r2SCAN+rVV10 run on rubidium potassium platinum phosphide (RbKPtP2) [Cmcm] finished: energy above hull = 32 meV/atom, cohesive energy = 3.61 eV/atom, density = 4.64 g/cm³, formation energy with spin-orbit coupling = -0.604 eV/atom
r²SCAN run on calcium thorium nitride (CaTh3N4) [Pm-3m] finished: formation energy = -1.67 eV per atom
r²SCAN run on vanadium iridium carbide (V2IrC) [R-3m] finished: formation energy = -0.60 eV per atom
r²SCAN run on WMo3 intermetallic [C2/m] finished: nearest neighbours (Mo–Mo) = 2.73 Å, nearest neighbours (W–Mo) = 2.73 Å
r²SCAN run on SrAg5Zn7 intermetallic [Imm2] finished: resistivity times mean free path along worst axis = 12.3 ×10⁻¹⁶ Ω m²
r²SCAN run on SrMg2RuGa intermetallic [P4/mmm] finished: width of hyperbolic range = 0.00 eV, mean interband ε2 from 800 to 2500 nm = 5.3
r²SCAN run on BaPdSn3 intermetallic [I4mm] finished: resistivity times mean free path along worst axis = 25.6 ×10⁻¹⁶ Ω m²
r²SCAN run on Nb2WCr intermetallic [P4/mmm] finished: field gradient Vzz (Cr) = 0.89 ×10²¹ V/m², field gradient's asymmetry (Cr) = 0.00, quadrupole coupling size (Cr) = 3.23 MHz, highest NQR line (Cr) = 1.61 MHz
r²SCAN run on La3TaPd12 intermetallic [P4/mmm] finished: states at the Fermi level per eV per atom of its element (La 5d) = 0.17, states at the Fermi level per eV per atom of its element (La 4f) = 0.021, states at the Fermi level per eV per atom of its element (Ta 5d) = 0.44, states at the Fermi level per eV per atom of its element (Pd 4d) = 0.035
r²SCAN run on V5Ni intermetallic [Cmmm] finished: formation energy = -0.07 eV per atom
r2SCAN+rVV10 shifted to the HSE06 gap run on NaLi2I2Br [Cmc21] finished: refractive index at 589 nm (along a) = 1.75, refractive index at 589 nm (along b) = 1.76, refractive index at 589 nm (along c) = 1.76
r2SCAN+rVV10 run on 2H-vanadium disulfide finished: gap slope with pressure = -91.3 meV/GPa, theoretical gap slope with log volume = 3.23 eV, theoretical least direct gap slope with log volume = -0.87 eV, log moment slope with log volume = 0.37, hydrostatic bulk modulus = 35.3 GPa
r²SCAN run on Y2Sc3Ir2 intermetallic [C2/m] finished: nearest neighbours (Sc–Ir) = 2.70 Å, nearest neighbours (Y–Ir) = 2.89 Å
r²SCAN run on Zr4N3S [P63/mmc] finished: electrons per atom (filled shells, Zr 4d) = 2.6, band centre from the Fermi level (filled shells, Zr 4d) = -4.03 eV, electrons per atom (filled shells, N 2p) = 4.1, band centre from the Fermi level (filled shells, N 2p) = -5.48 eV, electrons per atom (filled shells, S 3p) = 4.6, band centre from the Fermi level (filled shells, S 3p) = -5.65 eV
r2SCAN+rVV10 run on Ba7ZnBi2O2 [I4/mmm] finished: electrons per atom (filled shells, Bi 6p) = 4.8, band centre from the Fermi level (filled shells, Bi 6p) = -2.13 eV, electrons per atom (filled shells, O 2p) = 5.3, band centre from the Fermi level (filled shells, O 2p) = -4.08 eV
r²SCAN run on lanthanum scandium iridium germanide (La2ScIr3Ge4) [P-4m2] finished: resistivity times mean free path along worst axis = 37.4 ×10⁻¹⁶ Ω m²
r²SCAN run on Y6PdCu5 intermetallic [Cmmm] finished: elastic constant (C44) = 35.2 GPa, elastic constant (C55) = 35.4 GPa, elastic constant (C66) = 36.4 GPa
r²SCAN run on yttrium rhodium copper germanide (Y2RhCu3Ge4) [P-4m2] finished: reflectance (450 nm) = 52 %, reflectance (550 nm) = 50 %, reflectance (633 nm) = 54 %, reflectance (650 nm) = 54 %
r²SCAN run on TaW2Fe9 intermetallic [R-3m] finished: nearest neighbours (Fe–Fe) = 2.36 Å, nearest neighbours (Ta–Fe) = 2.75 Å, nearest neighbours (W–Fe) = 2.75 Å
r2SCAN+rVV10 run on C12H10ClFN2O2 [P-1] finished: electrons per atom (filled shells, C 2p) = 2.6, band centre from the valence band top (filled shells, C 2p) = -5.20 eV, electrons per atom (filled shells, H 1s) = 0.6, band centre from the valence band top (filled shells, H 1s) = -6.37 eV, electrons per atom (filled shells, O 2p) = 4.8, band centre from the valence band top (filled shells, O 2p) = -3.76 eV
r2SCAN+rVV10 run on BPN3H9 [P21/c] finished: electrons per atom (filled shells, H 1s) = 0.6, band centre from the valence band top (filled shells, H 1s) = -4.74 eV
r2SCAN+rVV10 run on Bi11Sb [Cm] finished: states at the Fermi level = 0.057 per eV per atom
r²SCAN run on Ca2GeN2 [Cmce] finished: wavelength (dip in reflectance) = 610 nm, reflectance (dip in reflectance) = 18 %
r²SCAN run on Pd8AlBi2 intermetallic [C2/m] finished: states at the Fermi level = 0.35 per eV per atom